Task: estimate the TM result for the point defect Pd(Cr) in chromium aluminum carbide MAX phase (1 in 16) (remark: doubtful: it includes the strain energy of another functional's geometry).
Answer: substitution energy 1.22 eV

Task: estimate the r2SCAN meta-GGA result for the (110) wurtz-stannite CdLi2GeS4 surface (10.2 Å film).
Answer: electron affinity 3.05 eV

Task: estimate the r2SCAN meta-GGA result for Sn substituting for Mg in Mg2C3 (Pnnm) (1 in 12).
Answer: lattice parameter a 5.236 Å, unit-cell edge length b 6.724 Å, c-axis lattice parameter 3.719 Å and relative change in volume per atom 4.662 %

Q: What does GAM give for BiGdO3 (Cm, No. 8) (remark: doubtful: it includes the strain energy of another functional's geometry)?
A: The E_f is -2.04 eV per atom.